At the r²SCAN level, Ca3Pd2Al2 (Pbcm) shows a per-atom electron population of the occupied Pd(4d) states of 9.5, an occupied Pd 4d band center relative to the Fermi level of -3.30 eV, a per-atom electron population of the occupied Al(3p) states of 2.8 and an occupied Al 3p band center relative to the Fermi level of -1.77 eV.

According to r2SCAN+rVV10, C13H8BrNO3S (P-1) has a per-atom electron population of the occupied C(2p) states of 2.7, an occupied C 2p band centre relative to the VBM of -4.72 eV, a per-atom electron population of the occupied H(1s) states of 0.7, an occupied H 1s band centre relative to the VBM of -5.85 eV, a per-atom electron population of the occupied O(2p) states of 4.4 and an occupied O 2p band centre relative to the VBM of -3.36 eV.

According to r2SCAN+U, NiInTeO6 (P42nm) has a per-atom electron population of the occupied Te(5s) states of 0.7, an occupied Te 5s band centre relative to the VBM of -9.77 eV, a per-atom electron population of the occupied Te(5p) states of 1.2, an occupied Te 5p band centre relative to the VBM of -5.60 eV, a per-atom electron population of the occupied O(2p) states of 5.0 and an occupied O 2p band centre relative to the VBM of -2.78 eV.

At the r2SCAN+U level, Cd2FeNpO6 (P-1) shows a per-atom electron population of the occupied Np(5f) states of 3.6, an occupied Np 5f band centre relative to the VBM of -2.95 eV, a per-atom electron population of the occupied O(2p) states of 4.9 and an occupied O 2p band centre relative to the VBM of -3.85 eV.

At the r²SCAN level, KNbO3 (Pm-3m) shows a per-atom electron population of the occupied K(3p) states of 6.0, an occupied K 3p band centre relative to the VBM of -11.14 eV, a per-atom electron population of the occupied Nb(4d) states of 2.5, an occupied Nb 4d band centre relative to the VBM of -3.63 eV, a per-atom electron population of the occupied O(2p) states of 4.9 and an occupied O 2p band centre relative to the VBM of -2.22 eV.

According to r²SCAN, Sr2Cu3Ga5 (P-4m2) has a per-atom electron population of the occupied Cu(3d) states of 9.8, an occupied Cu 3d band center relative to the Fermi level of -3.07 eV, a per-atom electron population of the occupied Ga(4s) states of 1.2, an occupied Ga 4s band center relative to the Fermi level of -6.19 eV, a per-atom electron population of the occupied Ga(4p) states of 2.4 and an occupied Ga 4p band center relative to the Fermi level of -2.87 eV.

According to r2SCAN+rVV10, C13H10BrNO2 (P-1) has a per-atom electron population of the occupied C(2p) states of 2.7, an occupied C 2p band centre relative to the VBM of -5.34 eV, a per-atom electron population of the occupied H(1s) states of 0.6, an occupied H 1s band centre relative to the VBM of -6.59 eV, a per-atom electron population of the occupied O(2p) states of 4.6 and an occupied O 2p band centre relative to the VBM of -5.41 eV.

At the r2SCAN+U+rVV10 level, CoRe2O8 (P-3m1) shows a per-atom electron population of the occupied Co(3d) states of 7.1, an occupied Co 3d band centre relative to the VBM of -2.38 eV, a per-atom electron population of the occupied Re(5d) states of 3.9, an occupied Re 5d band centre relative to the VBM of -5.37 eV, a per-atom electron population of the occupied O(2p) states of 4.7 and an occupied O 2p band centre relative to the VBM of -3.24 eV.

According to r2SCAN+rVV10, LiAg2PdBr6 (P1) has a per-atom electron population of the occupied Ag(4d) states of 9.9, an occupied Ag 4d band centre relative to the VBM of -2.41 eV, a per-atom electron population of the occupied Pd(4d) states of 8.7, an occupied Pd 4d band centre relative to the VBM of -3.19 eV, a per-atom electron population of the occupied Br(4p) states of 5.4 and an occupied Br 4p band centre relative to the VBM of -2.62 eV.

At the r²SCAN level, Ta5Ru6Sn (P2/m) shows a per-atom electron population of the occupied Ta(5d) states of 3.8, an occupied Ta 5d band center relative to the Fermi level of -3.23 eV, a per-atom electron population of the occupied Ru(4d) states of 7.4, an occupied Ru 4d band center relative to the Fermi level of -3.11 eV, a per-atom electron population of the occupied Sn(5s) states of 1.2 and an occupied Sn 5s band center relative to the Fermi level of -9.20 eV.

At the r²SCAN level, AgAuTe2 (P4/mmm) shows a per-atom electron population of the occupied Ag(4d) states of 9.8, an occupied Ag 4d band center relative to the Fermi level of -4.56 eV, a per-atom electron population of the occupied Au(5d) states of 9.6, an occupied Au 5d band center relative to the Fermi level of -4.41 eV, a per-atom electron population of the occupied Te(5s) states of 1.9 and an occupied Te 5s band center relative to the Fermi level of -11.52 eV.

According to r²SCAN, CeVO4F (C2/m) has a per-atom electron population of the occupied Ce(5d) states of 1.3, an occupied Ce 5d band centre relative to the VBM of -3.21 eV, a per-atom electron population of the occupied Ce(4f) states of 0.8, an occupied Ce 4f band centre relative to the VBM of -1.84 eV, a per-atom electron population of the occupied V(3d) states of 2.9 and an occupied V 3d band centre relative to the VBM of -3.03 eV.

At the r²SCAN level, NaAsS2 (P21/c) shows a per-atom electron population of the occupied As(4s) states of 1.8, an occupied As 4s band centre relative to the VBM of -10.15 eV, a per-atom electron population of the occupied As(4p) states of 2.8, a per-atom electron population of the occupied S(3p) states of 4.7 and an occupied S 3p band centre relative to the VBM of -2.05 eV.

According to r²SCAN, La3Ru2Ag (P4/mmm) has a per-atom electron population of the occupied La(5d) states of 2.2, an occupied La 5d band center relative to the Fermi level of -2.07 eV, a per-atom electron population of the occupied La(4f) states of 0.2, an occupied La 4f band center relative to the Fermi level of -1.51 eV, a per-atom electron population of the occupied Ru(4d) states of 7.4 and an occupied Ru 4d band center relative to the Fermi level of -1.70 eV.

At the r²SCAN level, austinite CaZn(AsO4)(OH) shows a per-atom electron population of the occupied Zn(3d) states of 9.9, an occupied Zn 3d band centre relative to the VBM of -4.10 eV, a per-atom electron population of the occupied H(1s) states of 0.3, an occupied H 1s band centre relative to the VBM of -6.38 eV, a per-atom electron population of the occupied As(4s) states of 0.5 and an occupied As 4s band centre relative to the VBM of -8.83 eV.

According to r2SCAN+rVV10, NaTl2ScCl6 (P21/c) has a per-atom electron population of the occupied Tl(6s) states of 2.0, an occupied Tl 6s band centre relative to the VBM of -2.72 eV, a per-atom electron population of the occupied Tl(6p) states of 0.7, a per-atom electron population of the occupied Sc(3d) states of 1.5, a per-atom electron population of the occupied Cl(3p) states of 5.5 and an occupied Cl 3p band centre relative to the VBM of -1.75 eV.